Computed values

formula & symmetry & functional & density of electronic states g(E) within roughly 0.2 eV on either side of the Fermi level [states/eV per atom] \\
\hline
ZrVW intermetallic & No. 74 & DFT-LDA & 1.209 \\